Simulation summary

We ran HSE on the (100) surface of CaHfIr [P4/nmm] (11.2 Å film) and found that its workfunction is 3.22 eV.
When GaSiO3 [P-31m] is calculated with M06-2X, the calculated band gap is 7.55 eV.
Experimentally, Si2Y (phase not stated) has a work function of 3.26 eV. We ran HISS on a (10-11)-oriented AlB2-type Si2Y surface (7.8 Å slab) (remark: doubtful) and found that its workfunction is 4.06 eV.
When Pb4CdTe2Se3 [Cm] is calculated with M06, the calculated band gap is 1.43 eV.